First-principles data

Calculations on the product complex of the gas-phase abstraction SiH(N(CH3)2)3 + O → SiH(N(CH2)(CH3))(N(CH3)2)2 + OH (triplet) with ωB97X-D3(BJ) yield a C-H distance (bond that the reaction breaks) of 2.02 Å, a C-H Mayer bond order (bond that the reaction breaks) of 0.17, a O-H distance (bond that the reaction forms) of 1.00 Å and a O-H Mayer bond order (bond that the reaction forms) of 0.90. With ωB97X-D3(BJ), we obtain for the reactant complex of the gas-phase abstraction Rh(EtCp)(CO)2 + H → Rh(cyclo[C(CH2CH2)CHCHCHCH])(CO)2 + H2 (doublet) a C-H distance (bond that the reaction breaks) of 1.10 Å, a C-H Mayer bond order (bond that the reaction breaks) of 0.97, a H-H distance (bond that the reaction forms) of 2.78 Å and a H-H Mayer bond order (bond that the reaction forms) of 0.00. With ωB97X-D3(BJ), we obtain for the reactant complex of the gas-phase abstraction Ru(CH2CHCH2)2(cod) + H → Ru(cyclo[CH2CH2CHCHCH2CHCHCH])(CH2CHCH2)2 + H2 (doublet; cod: 1,5-cyclooctadiene) a C-H distance (bond that the reaction breaks) of 1.10 Å, a C-H Mayer bond order (bond that the reaction breaks) of 0.94, a H-H distance (bond that the reaction forms) of 2.44 Å and a H-H Mayer bond order (bond that the reaction forms) of 0.00. Calculations on the SiCl(CH<sub>2</sub>)(CH<sub>3</sub>)<sub>2</sub> + HCl abstraction channel of the gas-phase Cl + SiCl(CH<sub>3</sub>)<sub>3</sub> reaction with ωB97X-D3(BJ) yield a C-H distance (reacting bond in the first reactant) of 1.10 Å, a C-H Mayer bond order (reacting bond in the first reactant) of 0.93 and a Hirshfeld charge on the C at the reaction site in the first reactant of -0.24 e. With ωB97X-D3(BJ), we obtain for the gas-phase abstraction Co(tmeda)Cl2 + O → Co(CH3N(CH2)CH2CH2N(CH3)CH3)Cl2 + OH (tmeda: tetramethylethylenediamine) a C-H distance (reacting bond in the first reactant) of 1.10 Å, a C-H Mayer bond order (reacting bond in the first reactant) of 0.95, a Hirshfeld charge on the Co in the first reactant of 0.26 e and a Hirshfeld charge on the C at the reaction site in the first reactant of -0.06 e. With ωB97X-D3(BJ), we obtain for the reactant complex of the gas-phase abstraction Rh(EtCp)(chd) + Br → Rh(cyclo[C(CHCH3)CHCHCHCH])(chd) + HBr (doublet; chd: 1,3-cyclohexadiene) a C-H distance (bond that the reaction breaks) of 1.10 Å, a C-H Mayer bond order (bond that the reaction breaks) of 0.93, a Br-H distance (bond that the reaction forms) of 3.12 Å and a Br-H Mayer bond order (bond that the reaction forms) of 0.00.